DFT results

compound & system & functional & remark & binding energy E$_{b}$ of the carbon 1s level with respect to the vacuum level of the surface without adsorbates (calibrated to one measured line) [eV] \\
\hline
(101)-oriented α-cristobalite SiO$_{2}$ with surface concentrations of 2.4 × 10¹⁴ OSi(CH3)3/cm² and 2.4 × 10¹⁴ OH/cm² & C atom (in C7H6O; bonded to H, O and C, and to C of the surface) of reacted benzaldehyde (turned into C8H9O (with CH3 from the slab, on Si)), at a coverage of 0.61/nm² & PBEsol ΔSCF on r2SCAN+rVV10 geometries & its lab check passed, but had no case like this; one of several forms of this termination; other products may be lower & 291.33 \\